Mo2O3(PO4)2 [Fmm2] was studied in r2SCAN+U, where its theoretical energy gap equals 2.02 eV.